First-principles data

Al2 Se1 Te2 (130) surface (space group Imm2, #44), top layer Al, then Te, from the bulk band edges by HSE06 → ionisation energy 6.83 eV
Ca1 Cr1 O8 P2 (11$\bar{2}$) surface (space group C2/m, #12), top layer O, then O by r2SCAN → filled surface-state position with respect to the VB maximum 0.17 eV, tensile surface stress τ averaged over in-plane directions 1.1 N/m
Si3N4, Cr migration by the interstitial mechanism, β-phase, charge +2, unpaired electrons: 4 by RPA+ on HSE06's orbitals (remark: this method missed its lab check) → migration energy barrier in the [0 0 1] direction 0.38 eV
C1 Cr1 Ge1 Mn2 (110) surface (space group I4/mcm, #140), top layer Mn$_{2}$Ge$_{2}$, then Mn and, on the other side, top layer Mn, then Cr$_{2}$C$_{2}$ by r2SCAN → average surface energy of the two slab faces 1.42 J m⁻², mean tensile surface stress τ (in-plane average) 1.9 N/m
N1 O1 Se2 Tb3 (space group C2/m, #12), C on the N site (C$_\text{N}$) by r²SCAN with HSE06 band edges (remark: 4f levels left out) → ε(0/-1) − E$_{v}$ 1.56 eV, E$_{c}$ − ε(0/-1) 1.38 eV
rock-salt yttrium monosulfide (111) surface (space group Fm$\bar{3}$m, #225), top layer a half-occupied layer of S, then Y by r2SCAN → work function Φ 4.38 eV
Ge1 O8 Zr3 (space group I$\bar{4}$2m, #121), Zr-site vacancy (V$_\text{Zr}$), 4d site at (0, 0.5, 0.25) by HSE06 → ε(+1/0) − E$_{v}$ 1.64 eV, E$_{c}$ − ε(+1/0) 4.08 eV, ε(0/-1) − E$_{v}$ 1.79 eV, E$_{c}$ − ε(0/-1) 3.94 eV
diamond cubic Si (space group Fd-3m), Sn on Si's site next to interstitial H by HSE06 → ε(+1/-1) − E$_{v}$ 0.69 eV, E$_{c}$ − ε(+1/-1) 0.46 eV
Ge5 Si11 (space group Cm, #8), interstitial H atom (H$_\text{i}$), at the chemical potential limit most favorable to the defect by r²SCAN with HSE06 band edges → defect formation enthalpy with the Fermi energy at midgap 2.21 eV
Al8 B4 O18 (101) surface (space group C2/m, #12), top layer 2 O, then O, a half-occupied layer of Al$_{2}$O$_{2}$B$_{4}$, Al and 2 O, from the bulk band edges by HSE06 → electron affinity χ 2.74 eV
calcium manganite (CaMnO$_{3}$) (space group Pnma, #62), (001) surface, top layer 2 O, then O by r²SCAN+U → magnetic moment within the atomic spheres of the uppermost Mn atoms 2.34 μB
Ge1 S4 Si1 (space group I$\bar{4}$, #82), Sb on the Ge site (Sb$_\text{Ge}$), at the chemical potential limit most favorable to the defect by r²SCAN with HSE06 band edges → formation energy in the +1 charge state with the Fermi level at the valence band maximum -0.66 eV, formation energy in the 0 charge state with the Fermi level at the valence band maximum 1.16 eV, formation energy in the -1 charge state with the Fermi level at the valence band maximum 3.31 eV